Al(CH3)3F* + RuF4* → Al(CH3)2F* + Ru(CH3)F4* on Ru(0001) was studied in r²SCAN+rVV10//rev-vdW-DF2 (remark: the same calculation in rev-vdW-DF2 missed its lab check; a bond is so stretched that an adsorbate may be little more than its pieces; a pose with a barely broken bond is lower; the path may not begin at the reactant's pose; only an estimate, as no saddle converged; a reactant or product has no intact minimum; further bonds break past the saddle), where its activation barrier from the separately adsorbed reactants equals 1.47 eV.